First-principles data

HSE06 gives CsIr(SO4)2 in C2/m a computed band gap of 3.72 eV. r²SCAN+U predicts that Cu(NO3)2 in Cmc21 has a formation energy of -0.47 eV/atom. As measured, Cu(NO3)2 (phase not stated) has a formation enthalpy of -73.4 kcal/mol (298 K).